At the r²SCAN+rVV10 level, a Cl atom (bonded to Si; accepting an H bond from O) of intact adsorbed Si2Cl6 on hydroxylated monoclinic ZrO2(-111) surface (4.5 bridging OH/nm²) (at a coverage of 0.75/nm²) (remark: partly dissociated, with a bond stretched by over 18%; a bond of the surface opens) shows a bond length Cl-Si of 2.25 Å, a hydrogen-bond length from H to its acceptor (accepted from O) of 2.06 Å and a height above the adsorbate-free surface's top heavy atom of 1.3 Å. At the r²SCAN+rVV10 level, the reaction Si-N + H2 → Si-H + H-N of one molecule with one Si-N bond in amorphous-phase Hf2Si2O5N2 (for one 1.78 Å bond chosen to give a low-energy product, with 3 O plus 1 N around the Si under attack and 3 Si around the leaving N, at 116° and 120° to the bond) (remark: a learned potential made the glass) shows a zero-point correction to the energy of the molecule beside the bond before it reacts (relative to the free gas and the empty glass) of 0.14 eV, a zero-point correction to the transition-state energy (relative to the free gas and the empty glass) of 0.12 eV and a zero-point correction to the reaction energy (from the free gas and the empty glass) of 0.28 eV. At the RPBE//rev-vdW-DF2 level, the surface reaction N2H4(ads) → 2 NH2(ads) on Ru(10-15) with 1.8 preadsorbed acetylacetonate ligands per nm² (1.69 nm² cell, acac: acetylacetonate) (remark: any barrier to entering the layer is left out) shows an energy of the transition state relative to the gas-phase reactant of -0.87 eV. At the r²SCAN+rVV10//rev-vdW-DF2 level, AlH(MeCp) adsorbed on Al-terminated D023-ZrAl3(110) (remark: the same calculation in rev-vdW-DF2 missed its lab check) shows a formation energy (against Al(s), CH4(g) and H2(g)) of 5.78 eV. According to LAK on r²SCAN geometries, an O atom (bonded to 4 In; 3.60 Å from the defect) at an O vacancy (charge +2; the missing O was bonded to 1 In and 2 Ga; nearest metals Ga at 2.1 Å, Ga at 2.2 Å, In at 2.3 Å, Ga at 3.2 Å and In at 3.5 Å) in amorphous InGaO_x (In/Ga = 2/1) (remark: such values missed their lab check; a learned potential made the glass) has a quadrupole coupling C_Q of ¹⁷O of 1.19 MHz. According to PBEsol on r²SCAN geometries, a Co dopant on a Ni site (CoNi) in Ni3Si (space group Pm-3m, #221) has a magnetic moment of Co of 0 μB. According to r²SCAN on HSE06 geometries, Nb on Si's site in β-Si3N4 (space group P63/m) (charge 0, spin 1/2, about Cs symmetry, nucleus: Si with 4 N at 1.70 to 1.73 Å, 3.2 Å from the atom with the most spin) (remark: the isotropic part lacks core polarization) has an isotropic ²⁹Si hyperfine coupling a of -30.8 MHz and an axial ²⁹Si hyperfine coupling b (A∥ = a + 2b) of -2.04 MHz. According to DFT (PBEsol), the band of the symmetric Zn-F stretch of F bonded to two Zn (4 modes per cell) on fluorinated wurtzite ZnO(10-10), with 11.9 F per nm² (lateral cell size 1.3 nm²) (remark: not checked against measurements) has an infrared intensity (per cell, field normal to the surface) of 150 km/mol. According to r²SCAN+rVV10 on r²SCAN geometries, one impact of a neutral 25 eV Br atom on bare monoclinic HfO2(-111) slab (incidence along the normal, b = 1.69 Å to O at the top and b = 0.10 Å to Hf at depth 0.9 Å below the top, aimed 0.1 Å from the highest Hf atom, slab at 0 K, when the force on the projectile is greatest) (remark: not checked against measurements; one trajectory, not a mean) has a potential energy (relative to the slab at rest and the projectile far away) of 17.45 eV. At the LAK on r²SCAN geometries level, an O atom (bonded to 4 Zn at 1.91 to 2.05 Å) in amorphous GaZnO_x (Ga/Zn = 1/5) (defect-free, melt-quenched sample 7) (remark: such values missed their lab check; a learned potential made the glass) shows a quadrupole coupling C_Q of ¹⁷O of -2.07 MHz. According to harmonic transition-state theory on optB88-vdW//rev-vdW-DF2, the reaction Co(Me-amd)2* → Co(Me-amd)* + Me-amd* on Si-terminated CoSi2(111) precovered with 6.1 Co per nm² (1.49 nm² cell, Me-amd: N,N'-dimethylacetamidinate) (remark: the same calculation in rev-vdW-DF2 missed its lab check on clean surfaces' barriers; the barrier may be too high, as the path starts above the reactants' lowest state; DFT didn't follow the whole path; may be too fast, as any rise to the separated fragments isn't counted) has a log10 of the forward rate constant in s⁻¹ (200 °C) of 5.1, a log10 of the forward rate constant in s⁻¹ (300 °C) of 6.7, a log10 of the forward rate constant in s⁻¹ (400 °C) of 7.7 and a log10 of the reaction probability per collision from the gas (300 °C) of 0.0. At the transition-state theory on HSE06-D3(BJ)//r²SCAN+rVV10 level, the reaction La-O-H* + LaCp3 → La-O-La(C5H5)2* + CpH (next cycle's ligand exchange; following O-H* + LaCp3 → O-La(C5H5)2* + CpH and then O-La(C5H5)2* + H2O → O-La(C5H5)(OH)* + CpH and then O-La(C5H5)(OH)* + H2O → O-La(OH)2* + CpH; the grafted La is bonded to two O and two OH of the surface) on α-cristobalite SiO2(101) with a single-silanol density of 4.9 nm⁻² (periodic cell with a 1.63 nm² cross section) (remark: r2SCAN+rVV10 missed its lab check on barriers; a higher saddle may lie on the way; the reference surface relaxed to a lower form; the starting fragment isn't quite the equation's) shows a log10 of the rate constant of crossing the barrier in s⁻¹ (from the adsorbed state, 100 °C) of 2.3, a log10 of the rate constant of crossing the barrier in s⁻¹ (from the adsorbed state, 200 °C) of 4.6, a log10 of the rate constant of crossing the barrier in s⁻¹ (from the adsorbed state, 300 °C) of 6.0 and a log10 of the rate constant of crossing the barrier in s⁻¹ (from the adsorbed state, 400 °C) of 7.1. According to r2SCAN meta-GGA, BeTe (space group F-43m) (in shear on (111) along [-1-12], other stresses relaxed) has a volume change (at 1.4% shear strain) of 0.0 %, a volume change (at 3.5% shear strain) of 0.0 %, a volume change (at 7% shear strain) of 0.0 %, a volume change (at 10.5% shear strain) of 0.1 %, a volume change (at 14% shear strain) of 0.2 % and a volume change (at 17.5% shear strain) of 0.3 %. At the r2SCAN meta-GGA level, Al0.67Sc0.33N with dual cation substitution by Zn (8.33%) and Ti (8.33%) in the layered-hexagonal (h-BN-type) phase, layers held planar (zero pressure, one Al24Sc16Ti4Zn4N48 SQS) (remark: not checked against measurements) shows a lattice constant a of 3.459 Å and a lattice constant c of 4.338 Å. At the DD-r²SCAN + one-dimensional multiphonon theory with HSE06 coupling level, a Tc dopant on an In site (TcIn) in bixbyite In2O3 (at the In site with 6 O neighbors (average distance 2.19 Å), spin moment 2 μB in the +2 charge state and 3 μB in the +1 charge state, with the +1 charge state in a metastable structure) (remark: the host also self-traps holes; the repulsion is overstated; such values missed their lab check badly, and real capture can be far faster) shows a direct multiphonon capture cross-section at 300 K (hole capture at charge +1) of 1.6e-22 cm². According to optB86b-vdW on r²SCAN geometries, Fe on W's site in W2C (space group P-31m) (rich limits set by the pure elements or spontaneous vacancies, ignoring other compounds) (remark: not checked against measurements) has a solution energy (W-rich, Fe from bulk Fe) of 0.51 eV and a solution energy (C-rich, Fe from bulk Fe) of 0.44 eV. At the transition-state theory on RPBE//r²SCAN+rVV10 level, the etch step (*N)(*O)2SiF + H2O(g) → (*O)2SiF(OH) + *NH (H2O breaking the Si-N back bond) on amorphous Si2N2O terminated with 1.7 NH2, 3.4 OH and 3.4 NH groups per nm² (Si with F at 1.59 Å, O at 1.62 and 1.62 Å and N at 1.70 Å in the initial state, 1.70 Å bond ruptured, 1.18 nm² per cell) (remark: r2SCAN+rVV10 missed its lab check on barriers; a lower path may exist; its edge-sharing tetrahedra may be unusually reactive; one patch of a glass that a learned potential made; one site of one small amorphous model; the path runs on past a lower adduct; the surface is metastable, as it has a lower form) shows a log10 of the rate of crossing the barrier in s⁻¹ (from the gas at 1 Torr, per free site, 250 °C) of -10.2, a log10 of the rate of crossing the barrier in s⁻¹ (from the gas at 1 Torr, per free site, 600 °C) of -5.2, a log10 of the rate constant of crossing the barrier in s⁻¹ (from the adsorbed state, 25 °C) of -14.7, a log10 of the rate constant of crossing the barrier in s⁻¹ (from the adsorbed state, 250 °C) of -3.0 and a log10 of the rate constant of crossing the barrier in s⁻¹ (from the adsorbed state, 600 °C) of 3.2. According to HSE06 hybrid DFT, a missing As atom near the Al2O3/In0.5Ga0.5As(001) interface, As-terminated on the In0.5Ga0.5As side (IF 1, upper As-terminated (001) In0.5Ga0.5As face against Al2O3, depth 3.8 Å in In0.5Ga0.5As, NN: 2 Ga, 2 In) (remark: one site in one model; one charge is only metastable; includes a wider rearrangement of the stack; not converged with the cell's size; this method missed its lab check; includes rebonding) has a vertical level above valence band of In0.5Ga0.5As (charge -2 to -1) of 0.26 eV, a relaxation energy after the vertical transition (charge -2 to -1) of 0.52 eV and a mass-weighted displacement ΔQ between the charge states (-1/-2) of 14.9 amu^½ Å. At the transition-state theory on ωB97M-V//r²SCAN+rVV10 level, the reaction N2H4(g) + C2H5* → N2H3* + C2H6(g) (exchange with a surface group; the molecule's H atom bonds to the surface group's C atom, and the rest of the molecule stays on the surface) at a surface Ga atom on otherwise H-covered GaN(0001) (H on three top atoms in four, a neighbouring Ga bears H, 1.05 nm² cell) (remark: not checked against measurements; the barrier may be largely the molecule's release from another site) shows a log10 of the rate of crossing the barrier in s⁻¹ (from the gas at 1 Torr, per free site, 700 °C) of 2.6, a log10 of the rate of crossing the barrier in s⁻¹ (from the gas at 1 Torr, per free site, 900 °C) of 2.5, a log10 of the rate of crossing the barrier in s⁻¹ (from the gas at 1 Torr, per free site, 1100 °C) of 2.5, a log10 of the rate constant of crossing the barrier in s⁻¹ (from the adsorbed state, 700 °C) of 4.5, a log10 of the rate constant of crossing the barrier in s⁻¹ (from the adsorbed state, 900 °C) of 5.9 and a log10 of the rate constant of crossing the barrier in s⁻¹ (from the adsorbed state, 1100 °C) of 7.0. At the r²SCAN+rVV10 level, the band of the antisymmetric Mo-O stretch of O bonded to C and three Mo (mixed with the skeletal bend at Mo bonded to 10 Mo and O; one mode per cell) at the reacting site before the step OMe* + H* → MeOH (earlier: MeOH dissociates at a bond to H) on pristine Mo(110) slab (lateral cell size 1.1 nm²) (remark: not checked against measurements) shows an infrared intensity (per cell, field normal to the surface) of 0.0 km/mol. According to r²SCAN molecular dynamics, one impact of a neutral 25 eV Ar atom on clean Si(100)-p(2×2) with buckled dimers (incident 30° off normal, on a line 0.69 Å from Si at the top and 1.27 Å from Si 1.4 Å below the top, slab at 0 K, depth measured down from the highest host atom, negative above it) (remark: one trajectory, not a mean) has a kinetic energy of the projectile (at 1.2 fs) of 25.01 eV, a kinetic energy of the projectile (at 7.1 fs) of 24.84 eV, a kinetic energy of the projectile (at 13.1 fs) of 23.93 eV, a kinetic energy of the projectile (at 19.2 fs) of 20.97 eV, a kinetic energy of the projectile (at 26.3 fs) of 11.09 eV and a kinetic energy of the projectile (at 37.7 fs) of 5.10 eV. At the HSE06 hybrid DFT level, a Hf dopant on a Zn site (HfZn) in Zn4SeS3 (space group P-43m, #215) (ordered alloy) shows a highest stable charge of 2 e and a lowest stable charge of 0.00 e. According to rev-vdW-DF2//r²SCAN+rVV10, the etch reaction HfF4(s) + 3 H2O(g) → HfF(OH)3(g) + 3 HF(g) of HfF4 (bulk) (space group C2/c) (remark: only r2SCAN+rVV10 has a lab check's verdict) has an overall reaction energy per atom removed of 3.54 eV. According to TASK on r²SCAN geometries, InAlP2 (P-4m2) with Mg on 3.12% of the In sites (3.4×10²⁰ cm⁻³) (ordered alloy, periodic array of neutral dopants, at the undoped r2SCAN lattice, no spin-orbit coupling) (remark: the same calculation in HSE06 missed its lab check; the band edge that is followed isn't the host's outermost in this method) has a calculated change in the band gap (undoped host with as many holes in jellium) of 0.016 eV. According to r²SCAN+rVV10//rev-vdW-DF2, the reaction MoO2Cl2(g) + 5 N2H4(g) → MoN(s) + 7 H2(g) + 9/2 N2(g) + 2 HCl(g) + 2 H2O(g) (remark: this method missed its lab check, putting depositions too far uphill) has an electronic reaction energy of -1.16 eV, a reaction free energy with each gas at 1 bar (200 °C) of -8.85 eV, a reaction free energy with each gas at 1 bar (300 °C) of -10.03 eV and a reaction free energy with each gas at 1 bar (400 °C) of -11.24 eV. At the HSE06 on r²SCAN geometries level, a Ga atom (bonded to 4 O; 3.22 Å from the defect) at an O vacancy holding two H (charge 0; as two H on metals; the missing O was bonded to 3 Ga; nearest metals Ga at 1.9 Å, Ga at 2.3 Å, Ga at 2.4 Å, Ga at 2.9 Å and Ga at 3.0 Å) in amorphous InGaO_x (In/Ga = 1/2) (remark: such values missed their lab check; a learned potential made the glass; the sign means little, as η is near 1) shows a quadrupole coupling C_Q of ⁷¹Ga of -14.4 MHz. At the r2SCAN meta-GGA level, an O atom (bonded to 1 In and 2 Zn; to 2 In and 2 Zn without the defect; 3.12 Å from the defect) at an O vacancy (charge +2; the missing O was bonded to 1 In and 2 Zn; nearest metals Zn at 2.1 Å, Zn at 2.1 Å, In at 2.5 Å, In at 3.4 Å and Zn at 3.5 Å) in amorphous InZnO_x (In/Zn = 1/1) (remark: such values missed their lab check; a learned potential made the glass) shows a quadrupole coupling C_Q of ¹⁷O of 4.54 MHz and a field-gradient asymmetry η of 0.53. According to RPBE on r²SCAN+rVV10 geometries, a polar orthorhombic Hf0.5Zr0.5O2(111) thin film (space group Pca2_1) with rhodium (111) top and bottom electrodes shorted together (6 cation planes thick, ordered alloy, fcc Rh strained to fit the film, abrupt single-domain model, polarization counted from cubic fluorite, with 1 O added for each outermost cation at its top interface, polarized toward the top interface) (remark: not checked against measurements) has a shift of the top interface's electron barrier from the stoichiometric interface's of 0.72 eV. According to RPBE at r²SCAN's lattice, the Al–O complex (AlC–OC) in C (space group Fd-3m, #227) (charge state -2, C1 symmetry) has a bond length O-C (at the defect) of 1.295 Å. At the r²SCAN+rVV10 level, polar orthorhombic (Pca21) HfO2 with Ba on 6.25% of the cation sites and compensating vacancies on 3.12% of the O sites ((001) film at -2% biaxial strain, one quasi-random Hf30Ba2O62 cell) shows a volume per cation site of 32.85 Å³, a mean polar displacement of the anions from their fluorite sites of 0.313 Å and a mean in-plane stress (positive if tensile) of -8.9 GPa. At the r2SCAN meta-GGA level, As on Ge's site next to P on Ge's site in diamond-cubic Ge (space group Fd-3m) (net spin 0 μB at charge +2 and 1 μB at charge +1) (remark: the pair isn't bound at some charges) shows a mass-weighted displacement ΔQ between the charge states (+2/+1) of 2.97 amu^½ Å and a largest displacement of an atom between the charge states (+2/+1) of 0.21 Å. According to r²SCAN on HSE06 geometries, the Si–Si complex (SiAl–SiAl) in α-Al2O3 (charge +1, spin 1/2, about C1 symmetry, nucleus: Si with 6 O at 1.70 to 1.89 Å, part of the defect, 3.77 Å from the atom with the most spin) (remark: this charge is never the stable one; the isotropic part lacks core polarization) has an isotropic ²⁹Si hyperfine coupling a of -32.7 MHz and an axial ²⁹Si hyperfine coupling b (A∥ = a + 2b) of -1.23 MHz.